Simulation summary

When an O atom (bonded to 3 In and 1 Ga; 3.12 Å from the defect) at an O vacancy (charge 0; the missing O was bonded to 1 In and 2 Ga; nearest metals Ga at 1.4 Å, Ga at 1.6 Å, In at 2.6 Å, In at 3.8 Å and In at 3.9 Å) in amorphous In-Ga-O with In:Ga = 1:1 is calculated with r²SCAN (remark: such values missed their lab check; a learned potential made the glass), the oxygen-17 quadrupolar coupling C_Q is 4.68 MHz and the electric-field-gradient (EFG) asymmetry η is 0.26. We ran detailed balance with unit sticking on RPBE//rev-vdW-DF2 on NO adsorbed on Si-terminated Mo3Si(110) (remark: the same calculation in rev-vdW-DF2 missed its lab check on binding energies) and found that its base-10 logarithm of the desorption rate constant in s⁻¹ at 200 °C is -2.9, its base-10 logarithm of the desorption rate constant in s⁻¹ at 300 °C is 0.4 and its base-10 logarithm of the desorption rate constant in s⁻¹ at 400 °C is 2.7. When the reaction CCTBA → CO* + C11H10Co2O5* (dissociative adsorption) on bare Al2O3(0001) (α phase) (1.37 nm² cell) is calculated with r2SCAN+rVV10 (remark: a more strongly bound state lies off this path), the zero-point correction to Ea from the adsorbed state is -0.07 eV and the ΔE_ZPE of adsorption, prior to reaction is 0.01 eV. We ran PBEsol ΔSCF on r2SCAN+rVV10 geometries on a surface N atom (bonded to 2 Si, and to C of the adsorbate; 0.4 Å below the adsorbate-free surface's top heavy atom) beside intact adsorbed CO on bare β-Si3N4(0001) (coverage 0.67 per nm²) (remark: its lab check passed, but had no case like this; the surface is metastable, as it has a lower form; less sure, as electrons probably drifted into a level that the hole pulls down) and found that its N 1s core ionization energy (relative to the vacuum level of the surface with no adsorbate, calibrated using one experimental peak) is 404.46 eV and its N 1s core-level shift with respect to the substrate line is 1.65 eV. We ran HSE06 on r2SCAN geometries on the 105 O atoms in amorphous In-Ga-Zn oxide (In:Ga:Zn = 10:1:1) (defect-free, quenched sample 1) (remark: such values missed their lab check; a learned potential made the glass) and found that its average magnitude of the ¹⁷O quadrupole coupling constant C_Q over all O atoms is 3.20 MHz, its average absolute nuclear quadrupole coupling constant (C_Q) of ¹⁷O for the 38 sites with 3-fold metal coordination is 4.73 MHz and its average absolute nuclear quadrupole coupling constant (C_Q) of ¹⁷O for the 67 sites with 4-fold metal coordination is 2.33 MHz. When an O atom (bonded to 1 In, 1 Ga and 2 Zn at 1.91 to 2.15 Å) in InGaZnO4 (amorphous, low density, 5.53 g/cm³) (defect-free, quenched sample 5) is calculated with LAK on r2SCAN geometries (remark: such values missed their lab check; a learned potential made the glass), the oxygen-17 quadrupolar coupling C_Q is 1.97 MHz. We ran r²SCAN on an O atom (bonded to 3 In and 1 Zn; 3.82 Å from the defect) at an O vacancy holding one H (charge +1; as H on metal; the missing O was bonded to 2 In, 1 Ga and 1 Zn; nearest metals Ga at 2.0 Å, In at 2.3 Å, In at 2.5 Å, Zn at 2.5 Å and In at 3.4 Å) in amorphous In-Ga-Zn oxide (In:Ga:Zn = 5:1:3) (remark: such values missed their lab check; a learned potential made the glass) and found that its oxygen-17 quadrupolar coupling C_Q is 3.74 MHz and its electric-field-gradient (EFG) asymmetry η is 0.38. When the tungsten chloride WCl2 (Cmce) is calculated with rev-vdW-DF2 (remark: not checked against measurements), the enthalpy of formation at 298 K from solid W and Cl2 gas at 1 bar (harmonic approximation) is -0.842 eV atom⁻¹. We ran rev-vdW-DF2 on W_4/CH3–Si(111) (one CH3 on each top-layer Si atom) (lowest form found, unreacted with the surface) (remark: the same calculation in r2SCAN+rVV10 missed its lab check; rests on an intact structure that is metastable against reacting with the surface) and found that its per-atom dissociation energy of the supported cluster into isolated adatoms is 4.04 eV, its E/atom above the bulk metal is 4.44 eV, its average energy per atom needed to remove all atoms of the cluster from the surface to vacuum as free atoms is 4.29 eV and its energy required to break up into separate 2- and 2-atom clusters on the surface is 5.82 eV. When CH2* dissociation to CH* + H* on the RhAl(110) surface exposing both Al and Rh is calculated with rev-vdW-DF2 (remark: this method missed its lab check), the activation energy from the adsorbed reactant is 0.64 eV. We ran PBE0-D3(BJ)/SMD//B3LYP-D4 with no outer waters on aqueous complex formation ([Hf(OH)2(H2O)6]^2+ + H3PO4 = [Hf(HPO4)(H2O)6]^2+ + 2 H2O) (ligand, in any protonation state: phosphate) (remark: not checked against measurements, and ωB97M-V/SMD's mean absolute error on binding constants is 8.1 log units) and found that its logarithmic equilibrium constant log K at 25 °C is 8.9. We ran r2SCAN on r2SCAN+rVV10 geometries on a C atom (in C5HF6O2; bonded to 3 F and C; C-F 1.33 to 1.35 Å, C-C 1.55 Å) of reacted hexafluoroacetylacetone (enol) (split into C5HF6O2 (on Si) and H (on O)) on dried amorphous SiO2, with strained, exposed Si and 1.4 free OH per nm² (coverage 0.69 per nm²) (remark: one small patch, and a learned potential made the glass; the surface is metastable, as it has a lower form; other products may be lower) and found that its net Bader charge of the carbon atom in the ground state is 1.84 e, its Q_Bader of C (final state, incl. core-hole charge) is 0.93 e and its extra electrons in the adsorbate's Bader volumes with the core hole relative to the ground state (overestimate of charge transfer) is 0.05. When MoF6* + H* → MoF5* + HF* over Mo(110) at an H precoverage of 10.7 per nm² (1.12 nm² cell) is calculated with RPBE//rev-vdW-DF2 (remark: a bond is so stretched that an adsorbate may be little more than its pieces; an adsorbed state may be short-lived; a ligand has nearly left the adsorbed molecule), the ETS − EIS, with the reactants adsorbed separately as the initial state is 1.42 eV. When zirconium at the coincidence-lattice interface between the (001) faces of Mo and TiN (substituting on the most open Mo site, one solute atom per 0.79 nm², matched at 8:9 surface cells, rotated by 45°, TiN strained by -0.7% and -0.7%) is calculated with r²SCAN (remark: not checked against measurements; an idealized interface, with no sites tried inside the TiN), the solute segregation energy, referenced to a substitutional site in bulk Mo (negative values favour segregation) is -1.54 eV. When Si(CH3)2(OC(CF3)(CHC(CF3)(O))) adsorbed on Ru(0001) is calculated with rev-vdW-DF2, the longest intra-adsorbate O-C bond length is 1.42 Å, the longest C–C bond in the adsorbed species is 1.53 Å and the longest intra-adsorbate C-F bond length is 1.37 Å. When a shorted FeCAP made of (001)-oriented Pca21 Hf0.5Zr0.5O2 and Mo(110) electrodes (8 cation planes thick, ordered alloy, bcc Mo strained to fit the film, abrupt single-domain model, polarization counted from cubic fluorite, with 1/2 O removed and 1/2 N added for each outermost cation at its top interface, polarized toward the top interface) is calculated with RPBE on r2SCAN+rVV10 geometries (remark: not checked against measurements), the Ez in the film (+z along the out-of-plane polarization) is -1.4 MV/cm.